[r2SCAN] Ba3Cu6Si2Ge (No. 12): mean nearest-neighbour (NN) distance of silicon for a coordination number of 6 = 2.429 Å, mean nearest-neighbour (NN) distance of germanium for a coordination number of 6 = 2.471 Å